First-principles data

crystal, case, method, remark, result
otherwise H-covered Si(110), "reaction BH2* + H* → BH* + H2(g) (elimination from an adsorbed fragment; the group's H leaves with the other site's H, and its B atom bonds to that site) at two bonded surface atoms (Si-BH2 and Si-H), 1.25 nm² cell", HSE06-D3(BJ)//r2SCAN+rVV10, "its k-points omit Γ, so the gap may be too wide", calculated energy gap of the unreacted thin slab including surface states 2.33 eV; pre-reaction HOMO level of the slab relative to E_vac -5.55 eV; slab ε_LUMO referenced to the vacuum level (before reaction) -3.22 eV; calculated electronic gap of the thin slab model with its surface states following the reaction and release of any volatile product 1.97 eV; E_HOMO − E_vac of the slab after the reaction step with any gaseous product removed -5.36 eV; vacuum-referenced LUMO level of the slab after the step and desorption of any gaseous product -3.38 eV
α-cristobalite SiO2(101) with 4.9 single silanols per nm², "etch step (*O)2SiF2 + H2(g) → (*O)SiHF2 + *OH (H2 breaking the Si-O back bond; once the site has reacted with 1 HF), 1.63 nm² cell", HSE06-D3(BJ)//r2SCAN+rVV10, -, "calculated E_gap (thin slab, incl. surface states, before reaction) 7.72 eV; E_HOMO (slab, before reaction, vs. vacuum) -9.16 eV; position of the slab's lowest empty level prior to reaction, with the vacuum level set to zero -1.44 eV; calculated band gap of the thin slab at the transition state, including surface states 7.56 eV; calculated E_gap (thin slab, incl. surface states, products adsorbed) 7.67 eV"